Calculated properties

compound, symmetry, case, theory, result
Sc3Pd2Cu, P-3m1, "Zr_Sc center (next to 1 Cu and 7 Pd), on 1 of 18 sublattice sites", DFT-PBEsol, electronic density of states near the Fermi level (within about 0.4 eV) 0.780 states/eV per atom
Hf2TiRh2NiAl3, Amm2, -, DFT-HSE06, electronic density of states near the Fermi level (within about 0.4 eV) 0.317 states/eV per atom
epsilon-TaN, P-62m, "Lu_Ta center (6-fold site), on 1 of 18 sublattice sites", DFT-PBEsol, electronic density of states near the Fermi level (within about 0.4 eV) 0.126 states/eV per atom
YZr2Zn9, R-3m, -, DFT-PBEsol, electronic density of states near the Fermi level (within about 0.4 eV) 0.668 states/eV per atom; modulus of rigidity (Hill average) 53.72 GPa; VRH-averaged elastic modulus E 137.7 GPa; elastic constant C11 169.2 GPa; elastic constant C12 72.02 GPa; elastic constant C13 70.81 GPa